Computed values

Compound & Space group & Theory & Remark & net magnetization [μB per atom] \\
\hline
Au2NaKO4 & P-1, No. 2 & r²SCAN+rVV10 & - & 0.00 \\
LiMn4O8 & I41/a & r²SCAN+U & the magnetic order is undecided & 1.00 \\